Simulation summary

free-standing (112)-oriented anatase TiO$_{2}$ film (I41/amd, 6 cation layers thick), no adsorbates by r²SCAN+rVV10 (remark: not checked against measurements; these methods wrongly put other TiO2 phases below rutile) -> energy relative to the bulk rutile (P42/mnm) phase 353.7 meV per cation, energy of the crystal that it was cut from relative to the bulk rutile (P42/mnm) phase -4.3 meV per cation